crystal	space group	method	result
NiNb3(PO4)6	P1	r²SCAN+U	average Bader volume per Ni atom 7.5 Å³; average Bader volume per Nb atom 8.8 Å³; average Bader volume per P atom 2.8 Å³; average Bader volume per O atom 16.1 Å³
Rb2Ra3Br8	C2/m	r²SCAN+rVV10	avg. Bader charge (Rb) 0.87 e; avg. Bader charge (Ra) 1.59 e; avg. Bader charge (Br) -0.82 e
Sr3Au3Sn8	C2/m	r2SCAN	plasma energy ħω_p 3.36 eV; root mean square (RMS) electron velocity on the Fermi surface 5.92 ×10⁵ m/s; ρλ 27.8 ×10⁻¹⁶ Ω m²; lowest free-carrier plasma energy 2.16 eV; ħω_p (max) 4.35 eV; resistivity scaling figure of merit ρλ for the best axis 17.4 ×10⁻¹⁶ Ω m²
Fr2GaAlSe4	C2	r²SCAN+rVV10 shifted to the HSE06 gap	direct optical absorption onset E_onset at 1 μm⁻¹ 3.81 eV; theoretical onset–gap separation (E_onset − E_gap) 0.38 eV; direct optical absorption onset E_onset at 10 μm⁻¹ 4.18 eV; coefficient of direct absorption for 589 nm light 0.00 per μm; theoretical maximum power conversion efficiency of a 0.5 μm thick solar cell from direct absorption 0.3 %
Eu5SiO4Cl6	C2/c	r2SCAN	NN Si–O separation 1.63 Å; NN Eu–O separation 2.42 Å; NN Eu–Cl separation 2.85 Å
MgAg3Sn	Cmcm	r2SCAN	formation enthalpy -0.06 eV per atom
Sr2Ni4InGe3	P-4m2	r2SCAN	spectral width of the hyperbolic regime 0.00 eV; mean ε2 over 800–2500 nm (interband only, no Drude term) 34
C12H8FN3	P-1	HSE06	theoretical direct band gap 3.26 eV; theoretical band-gap energy (incl. SOC) 3.24 eV
Ti2CuSn	P4/mmm	r2SCAN	Re(ε) at 633 nm 2.8; imaginary dielectric function ε2(633 nm) 18
Ba2Pt3RhO12	R-3m	r2SCAN	shear modulus of elasticity 59.2 GPa; modulus of elasticity in tension 154 GPa; Poisson ratio (ν) 0.30; crystallographic density Dx 7.75 g/cm³; inverse volume compressibility 131 GPa; A^U 0.05
Mg3Ag4Al	R-3m	r2SCAN	Re(ε) at 633 nm -3.0; imaginary dielectric function ε2(633 nm) 22
C10H22Br2N4O2	P-1	r²SCAN+SOC	spin splitting ΔEVB 0.00 meV; spin-splitting coefficient αVB 0.00 eV Å; conduction band spin-splitting energy 0.00 meV; spin-splitting coefficient α for conduction electrons 0.00 eV Å
La2AgZn3Sn4	P-4m2	r2SCAN	Zn 3d orbital occupancy per atom 9.9; band center ε_3d − EF of occupied Zn states -8.17 eV; Sn 5s orbital occupancy per atom 1.5; band center ε_5s − EF of occupied Sn states -7.91 eV; Sn 5p orbital occupancy per atom 3.3; band center ε_5p − EF of occupied Sn states -3.20 eV
NaTlS3	Cm	r²SCAN+rVV10	theoretical band-gap energy 1.33 eV
Sc3O3N	P21/m	r²SCAN shifted to the HSE06 gap	theoretical onset–gap separation (E_onset − E_gap) 0.72 eV; direct optical absorption onset E_onset at 10 μm⁻¹ 3.48 eV; coefficient of direct absorption for 589 nm light 0.00 per μm; theoretical maximum power conversion efficiency of a 0.5 μm thick solar cell from direct absorption 3.7 %
LaRhAl	Pnma	r2SCAN	NN Rh–Al separation 2.62 Å; NN La–Rh separation 2.73 Å
AgAsSe3F6	C2/m	r2SCAN	Eg (r2SCAN, no SOC) 1.92 eV
CuSn2As3	Cc	r²SCAN+rVV10	C44 27.9 GPa; C55 28.6 GPa; C66 35.8 GPa; C15 10.3 GPa; C25 -10.2 GPa; C35 -0.4 GPa
CsNa2BN2	I4/mmm	r2SCAN	splitting of the top two valence bands 0.00 eV
Zn3ScAlO6	R3m	r2SCAN	Sc-site Vzz 3.69 ×10²¹ V/m²; Sc quadrupolar asymmetry parameter ηQ 0.00; absolute value of eQV_zz/h at the scandium nucleus 19.6 MHz; highest-frequency Sc NQR line 4.21 MHz; Al-site Vzz -2.04 ×10²¹ V/m²; Al quadrupolar asymmetry parameter ηQ 0.00
Ba4Mn2O7	Cmce	r²SCAN+U	C44 53.4 GPa; C55 41.2 GPa; C66 39.2 GPa
Sr2MgPtO6	R-3	r2SCAN	color coordinate L* 30; a* (CIELAB colour) 8; colour coordinate b* 0.00; chroma C* 8
Tl2InP2S7	C2/m	r²SCAN+rVV10	energy above the convex hull 0.0 meV atom⁻¹; cohesive energy 3.51 eV per atom; crystallographic density Dx 4.53 g/cm³; ΔEf with SOC -0.485 eV per atom
Sc6Fe2Ga	Immm	r2SCAN	formation enthalpy -0.18 eV per atom